tetragonal C2 Si2 Y3 in I4/mmm
functional: r²SCAN
remark: without LO-TO splitting
highest-frequency Γ mode without LO–TO splitting: 818 cm-1

Cd2Mg5S7 in R3m
functional: MACE-MPA-0 (machine-learned potential)
remark: without LO-TO splitting
highest-frequency Γ mode without LO–TO splitting: 379 cm-1

tetragonal Co1 Pd3 Ta8 in P4/mmm
functional: MACE-MPA-0 (machine-learned potential)
remark: without LO-TO splitting
highest-frequency Γ mode without LO–TO splitting: 137 cm-1

rhombohedral Co3 Sc2 Sn2 in R3m
functional: PET-OMat-S (machine-learned potential)
remark: without LO-TO splitting
highest-frequency Γ mode without LO–TO splitting: 248 cm-1

MnCo2In3 in P4/mmm
functional: PBEsol
remark: without LO-TO splitting
highest-frequency Γ mode without LO–TO splitting: 214 cm-1

monoclinic Mg1 Pb2 S2 Se2 Sn1 in Pm
functional: PET-MAD-S 1.6 (machine-learned potential)
remark: without LO-TO splitting
highest-frequency Γ mode without LO–TO splitting: 260 cm-1

hexagonal Cs1 F1 Ge1 O3 Pb1 in P6̄m2
functional: SevenNet-0+D3(BJ) (machine-learned potential)
remark: without LO-TO splitting
highest-frequency Γ mode without LO–TO splitting: 797 cm-1

La6MoO12 in R-3
functional: PET-OMat-S (machine-learned potential)
remark: without LO-TO splitting
highest-frequency Γ mode without LO–TO splitting: 667 cm-1

rhombohedral Ba1 O8 Pt4 in R3̄m
functional: PBEsol
remark: without LO-TO splitting
highest-frequency Γ mode without LO–TO splitting: 525 cm-1

tetragonal Fe1 Ge2 in P4₂/mnm
functional: SevenNet-l3i5 (machine-learned potential)
remark: without LO-TO splitting
highest-frequency Γ mode without LO–TO splitting: 308 cm-1

triclinic C₉H₆FeO₈ in P1̄
functional: r2SCAN+D3(BJ)
remark: without LO-TO splitting
highest-frequency Γ mode without LO–TO splitting: 3188 cm-1

monoclinic Ga2 S5 Sb2 Se1 in C2
functional: PET-OMat-S+D3(BJ) (machine-learned potential)
remark: without LO-TO splitting
highest-frequency Γ mode without LO–TO splitting: 364 cm-1

Ba2SrScTi2O9 in P-3m1
functional: HSE06
remark: without LO-TO splitting
highest-frequency Γ mode without LO–TO splitting: 736 cm-1

La2TiZnAs2O2 in P-4m2
functional: PBEsol
remark: without LO-TO splitting
highest-frequency Γ mode without LO–TO splitting: 431 cm-1

AcRuCoO6 in P312
functional: PET-OMat-S (machine-learned potential)
remark: without LO-TO splitting
highest-frequency Γ mode without LO–TO splitting: 664 cm-1

rhombohedral Al5 As4 B2 Sb3 in R3m
functional: PET-OMat-S (machine-learned potential)
remark: without LO-TO splitting
highest-frequency Γ mode without LO–TO splitting: 538 cm-1

La2PbHfO6 in R3
functional: SevenNet-0 (machine-learned potential)
remark: without LO-TO splitting
highest-frequency Γ mode without LO–TO splitting: 598 cm-1

trigonal Mg1 Pb3 Se6 Sn2 in P3m1
functional: PBEsol
remark: without LO-TO splitting
highest-frequency Γ mode without LO–TO splitting: 229 cm-1

Cs2PoI6 in Fm-3m, +1.5% biaxial strain in the (110) plane
functional: r²SCAN
remark: without LO-TO splitting
highest-frequency Γ mode without LO–TO splitting: 137 cm-1

WCu12 in Im-3
functional: SevenNet-l3i5 (machine-learned potential)
remark: without LO-TO splitting
highest-frequency Γ mode without LO–TO splitting: 258 cm-1

tetragonal Ag2 Au1 Mg3 in P4/mmm
functional: EAM (force field)
remark: without LO-TO splitting
highest-frequency Γ mode without LO–TO splitting: 280 cm-1

tetragonal Ga4 Mn1 Ni1 in P4/mmm
functional: PET-OMat-S (machine-learned potential)
remark: without LO-TO splitting
highest-frequency Γ mode without LO–TO splitting: 269 cm-1

monoclinic Cu2 Pd5 in C2/m
functional: MACE-MPA-0 (machine-learned potential)
remark: without LO-TO splitting
highest-frequency Γ mode without LO–TO splitting: 196 cm-1

tetragonal Ni6 Sb1 Ti1 in P4/mmm
functional: PBEsol
remark: without LO-TO splitting
highest-frequency Γ mode without LO–TO splitting: 289 cm-1